Ga2NP in Cm, Si substituting for Ga (site 1 of 6), 1 in 12 by PBEsol → density of electronic states g(E) within roughly 0.4 eV on either side of the Fermi level 0.115 states/eV per atom
1T-NbSe2 by rev-vdW-DF2 → density of electronic states g(E) within roughly 0.4 eV on either side of the Fermi level 0.542 states/eV per atom
orthorhombic LaPd2Sb2 in No. 67, yttrium incorporated on the lanthanum sublattice, 1-in-6 replacement by PET-MAD-S 1.6 (machine-learned potential) → energy of substitution 0.99 eV
orthorhombic TaRhGe (010) surface in No. 62, 7.7 Å thick by rev-vdW-DF2 → density of electronic states g(E) within roughly 0.2 eV on either side of the Fermi level 0.792 states/eV per atom
orthorhombic BaPbHf2O6 in No. 38, copper incorporated on the lead sublattice, 1-in-4 replacement by PBEsol → net spin magnetic moment per cell 1 Bohr magnetons, maximum spin magnetic moment on a single atom 0.555 Bohr magnetons
tetragonal Cs3TaO4 (100) surface in No. 121, 15.3 Å thick by MACE-MPA-0 (machine-learned potential) → specific surface energy 0.34 J/m²
Ta2CSe2 in C2/m by rVV10 → V/N 17.9 A^3/atom
tetragonal Cs2SrMgBi2 in No. 115 by PBEsol → electron effective mass 0.11 m0
GeO, aluminum incorporated on the germanium sublattice in a sheet, 6.25% Al-doped by HSE06 → computed maximum gap around the Fermi energy 1.842 eV, computed HOMO-LUMO energy gap ΔEHL 1.842 eV, net spin magnetic moment per cell 1 Bohr magnetons, maximum spin magnetic moment on a single atom 0.095 Bohr magnetons
monoclinic RbFeSe2 in No. 15 by LDA → maximum spin magnetic moment on a single atom 3.269 Bohr magnetons [experimental value: ordered moment 2.66 μB (for Fe, moment perpendicular to chain)]
Ta2V3Ni in R-3m, neutral Ta-on-Ni antisite, 24-atom cell, from the pure elements by SevenNet-0 (machine-learned potential) → formation energy 1.22 eV
orthorhombic Mg2MnGaN4 (110) surface in No. 31, 8.5 Å thick by SCAN → magnetic moment 0.25 Bohr magnetons per atom
ScPtSn, slab model of the (110) surface, ~9 Å thick, outermost Pt replaced by Ni by PBEsol → density of electronic states g(E) within roughly 0.2 eV on either side of the Fermi level 0.599 states/eV per atom
monoclinic MnRuP4 in No. 10 by vdW-DF-cx (remark: doubtful: it includes the strain energy of another functional's geometry) → enthalpy of formation -0.55 eV per atom
rhombohedral RaPtCl6 in No. 166 by HSE06 → a 9.711 Å, lattice parameter c 8.148 Å, density 4.745 g/cc, ⟨dNN⟩ 2.440 Å, average nearest-neighbor distance for chlorine atoms 2.319 Å
trigonal Zr3Rh2PdAl3 in No. 157, cobalt incorporated on the rhodium sublattice, 1-in-6 replacement by HSE06 → density of electronic states g(E) within roughly 0.4 eV on either side of the Fermi level 0.365 states/eV per atom
tetragonal Ba2InO3F (100) surface in No. 129, 8.3 Å thick by PBEsol → VBM depth below vacuum 4.35 eV
Mo2VSe5Te in Cm, sheet, 1 layer by LDA → density of electronic states g(E) within roughly 0.2 eV on either side of the Fermi level 0.322 states/eV per atom, electron spin polarization in an energy window around EF -1.54 %, maximum spin magnetic moment on a single atom 0.806 Bohr magnetons
trigonal InGa7Te3Se5 in No. 156, sulfur incorporated on the selenium sublattice (site 3 of 5), 1-in-15 replacement by MACE-MPA-0+D3(BJ) (machine-learned potential) → energy of substitution -0.10 eV
orthorhombic V2W3Sn in No. 65 by r2SCAN → computed band gap 0.00 eV
monoclinic Sn5S8Se2 in No. 12, two-dimensional structure, 2 layers thick by HSE06+D3(BJ) → computed minimum direct energy gap 1.773 eV, harmonic average of the effective mass of holes over crystal directions 0.427 m0
tetragonal Ca2CoPtN in No. 123, neutral nitrogen-site vacancy, 30-atom supercell by r2SCAN (remark: doubtful) → mean radial displacement of the defect's first coordination shell (positive outward) -0.174 Å, largest host-atom relaxation distance 0.174 Å
tetragonal Rb2KTeH in No. 123, neutral potassium self-interstitial, 40-atom simulation cell, with respect to the elemental phases by TM (remark: doubtful: it includes the strain energy of another functional's geometry) → formation energy 2.34 eV
AgPS in Pnma, (100) surface, 17.7 Å film by PBEsol → specific surface energy 0.29 J/m²